wurtzite aluminium nitride (P6_3mc, No. 186), Ca(Al)-H(i) associate, charge +1, spin 1/2, about C1 symmetry, nucleus: N with 4 Al at 1.86 to 1.90 Å, 2.8 Å from the atom with the most spin; HSE06; principal component of A(¹⁴N) with the smallest absolute value: 0.73 MHz; ¹⁴N principal hyperfine coupling constant (middle by magnitude): 0.74 MHz; ¹⁴N HFC tensor principal value of greatest magnitude: 10.8 MHz; part of the ¹⁴N hyperfine constant a_iso due to core-electron spin polarization: -3.18 MHz
bare Ir(111), reaction SiMe3(NMe2) → SiMe3* + NMe2* (dissociative adsorption), 1.02 nm² cell; rev-vdW-DF2//r2SCAN+rVV10 (remark: not checked against measurements); energy change from the separated reactants to the product, at the best site located: -1.43 eV